Calculations on a (110) slab of TiNi₂Al (Fm-3m, cubic) (6.3 Å thick layer) with PET-OMat-S (machine-learned potential) yield a surface energy of 1.84 J/m². With DFT (r2SCAN), we obtain for Vac_O⁰ (site 2 of 4) in LiNiP₂O₇ (C2, monoclinic) (33-site supercell) a mean outward shift of the defect site's first shell of neighbours of 1.134 Å and a largest shift of a host atom of 1.187 Å. With DFT (PBEsol), we obtain for Vac_Hf⁰ in hexagonal hafnium diboride (24-site supercell) a density of states within about 0.4 eV of the Fermi level of 0.164 states/eV per atom. Calculations on GaAl3O6 (R3) with vdW-DF-cx yield an energy of formation of -2.90 eV per atom. Calculations on a (110) slab of CsTlClBr (P4mm, tetragonal) (10.3 Å thick layer) with DFT (PBE) yield a mean distance to the nearest neighbour of 3.159 Å, a distance between the film's outermost nuclei of 6.996 Å and a shortest distance between two atoms of 2.883 Å. With DFT (r2SCAN), we obtain for a (010) slab of In₃PAsSb (Cm, monoclinic) (8.7 Å thick layer) a mean distance to the nearest neighbour of 2.602 Å, a distance between the film's outermost nuclei of 7.500 Å and a shortest distance between two atoms of 2.522 Å. Calculations on a (010) slab of hafnium titanate (P2₁2₁2, orthorhombic) (5.1 Å thick layer) with DFT (PBE) (remark: doubtful: it includes the strain energy of another functional's geometry) yield a surface energy of 1.01 J/m². Calculations on In_P⁰ (site 5 of 6) in In₂Ga₃AlP₆ (P3m1, trigonal) (36-atom cell, μi = μi(pure element)) with r2SCAN+D3(BJ) (remark: doubtful: it includes the strain energy of another functional's geometry) yield a defect formation energy of 4.05 eV.